DFT results

According to HSE, Mg2MnSc2S6 (space group C2/m) has a calculated least direct gap of 2.42 eV. According to HSE, Li2CuPtO4 (space group P2/m) has a calculated least direct gap of 3.26 eV and a calculated band gap with spin-orbit coupling of 3.10 eV. At the HSE level, monoclinic Ca<sub>2</sub>Y<sub>3</sub>NpN<sub>6</sub> (space group C2/m) shows a calculated least direct gap of 2.06 eV. At the r²SCAN level, Na3LiF4 (space group Cmmm) shows a calculated least direct gap of 7.65 eV.